First-principles data

Compound  Case  Theory  Remark  p-orbital spin population in the atom's PAW sphere [electrons]
m-hafnium oxide  aluminum dopant on a hafnium site, charge 0, spin 1/2, about C1 symmetry, nucleus: O with 3 Hf at 2.04 to 2.17 Å, 2.74 Å from the atom with the most spin  HSE06 hybrid DFT  a lower, rearranged state exists  0.036